DFT results

At the r2SCAN+rVV10 level, the reaction O-H* + Ru(tmm)(CO)3 → O-Ru(CO)3(tmm·H)* (Ru(tmm)(CO)3 = tricarbonyl(trimethylenemethane)ruthenium) at a full inhibitor layer of tris(dimethylamino)(methyl)silane (bound by SiMe(NMe2)3 + H* → SiC5H15N2* + C2H7N; 0.7 per nm²) on methylated amorphous SiO$_{2}$ with 2.8 × 10¹⁴ Si-CH$_{3}$/cm² and 1.4 × 10¹⁴ OH/cm² (SiOCH model) (lateral cell area: 1.45 nm²) (remark: not checked against measurements; one patch of a glass that a learned potential made; the slab may have a lower form) shows a saddle-point energy relative to the isolated reactants of 1.21 eV, an activation barrier from the adsorbed state of 1.77 eV, an increase in TS energy caused by the inhibitor, relative to the uninhibited surface, each at its best site of 0.76 eV and a reaction energy from the separated reactants to the adsorbed products of 0.29 eV.